Computed values

RPBE gives the hexagonal tungsten silicide (0001) surface [P6$_{2}$22, hexagonal] (remark: on (0001), nearest to Si) an energy of N2's fragments side by side in RPBE of -1.02 eV. RPBE gives the Mg$_{6}$Zr$_{2}$C (0001) surface [P-3m1, trigonal] (remark: on (0001), next to Mg) an energy of N2's fragments side by side in RPBE of -1.94 eV. RPBE predicts that the (010) surface of Mn2Fe7Si3 [Cmcm] (remark: on (010), next to Fe, Mn and Si) has an energy of N2's fragments side by side in RPBE of -0.67 eV. RPBE predicts that the (021) surface of UHf3C4 [Cmmm] (remark: on (021), next to C, Hf and U) has an energy of N2's fragments side by side in RPBE of -0.89 eV. RPBE gives the (101) surface of ScTiCo2Si2 [P21/m] (remark: on (101), next to Co, Si and Ti) an energy of N2's fragments side by side in RPBE of -0.57 eV. RPBE gives the Sm$_{2}$Os$_{3}$Zn (0001) surface [P6$_{3}$/mmc, hexagonal] (remark: on (0001), next to Os and Sm) an energy of N2's fragments side by side in RPBE of -1.49 eV. RPBE predicts that the Co$_{3}$Si (010) surface [Cmmm, orthorhombic] (remark: on (010), next to Co and Si) has an energy of N2's fragments side by side in RPBE of -0.35 eV. RPBE predicts that the cementite-type triiron boride (011) surface (remark: on (011), next to B and Fe) has an energy of N2's fragments side by side in RPBE of 0.19 eV. RPBE predicts that the (111) surface plane of Ta2TcB2 [Cmmm, no. 65] (remark: on (111), next to B, Ta and Tc) has an energy of N2's fragments side by side in RPBE of -1.73 eV. RPBE predicts that the YTh$_{2}$GeSi$_{4}$ (010) surface [Cmcm, orthorhombic] (remark: on (010), next to Ge, Th and Y) has an energy of N2's fragments side by side in RPBE of -0.40 eV. RPBE predicts that the CaYNi$_{4}$Si$_{4}$ (131) surface [Cmmm, orthorhombic] (remark: on (131), next to Ca, Ni, Si and Y) has an energy of N2's fragments side by side in RPBE of -0.26 eV. RPBE predicts that the (210) surface of WCoB [Pnma] (remark: on (210), next to B, Co and W) has an energy of N2's fragments side by side in RPBE of -1.91 eV.